Computed values

We ran r²SCAN on the (100) surface plane of Ta6Mo in C2/m and found that its electron work function is 4.1 eV.
When CaCu2O4 in I41/a is calculated with Boltzmann equation in r2SCAN+U, the coherence fraction κC/κL at 300 K (r2SCAN+U, BTE) is 1.98 %, the ratio of κph along the most conductive direction to that along the least conductive (300 K, Boltzmann equation, r²SCAN+U) is 1.33, the smallest principal value of the lattice thermal conductivity tensor at 300 K from the Boltzmann transport equation with r²SCAN+U is 15.11 W/m·K, the r2SCAN+U average phonon linewidth-to-frequency ratio at 300 K is 1.0 % and the isotropically averaged lattice contribution to the thermal conductivity at 300 K (DFT+U, r2SCAN functional) is 16.75 W/m·K.
When SrZnOTe in P6_3mc (gap: G0W0, wavelength: 532, height: 106) is calculated with r2SCAN with the gap of G₀W₀@r2SCAN, with independent particles, the maximum principal index of refraction at λ = 532 nm is 2.47.
When Ga3Se in R-3m is calculated with r2SCAN+rVV10, the shear elastic modulus is 32 GPa and the Young's modulus E is 80 GPa.